GeS2 (P42/nmc)
functional: DD-RSH-CAM with spin-orbit coupling
calculated excess of the smallest direct bandgap over the fundamental bandgap at the DD-RSH-CAM level: 0.15 eV

Mg7Co2O9 (C2/m)
functional: HSE06
maximum local magnetic moment: 2.60 μB
saturation magnetization: 0.00 T
ferromagnetic stabilization energy relative to the lowest competing magnetic order: -46 meV per magnetic atom

Bi2Te2S (P-3c1)
functional: rev-vdW-DF2
interlayer sliding barrier: 0.55 meV/Å²
sliding barrier ΔE_slide (larger value if there are two inequivalent gaps): 0.55 meV/Å²

Ca6C9H9I2Br10 (P-3)
functional: r2SCAN
V/N: 21.9 Å³ per atom

Nb2PdS6 (C2/m)
functional: r²SCAN+rVV10
V/N: 19.4 Å³ per atom

Ir9HgAl8 (P4/nmm)
functional: r2SCAN
V/N: 13.9 Å³ per atom

AuScW2O8 (C2/c)
functional: r2SCAN
calculated band gap: 1.71 eV

Ba8Bi4ScGa3O24 (I4/mmm)
functional: HSE06
calculated band gap including spin-orbit coupling: 1.36 eV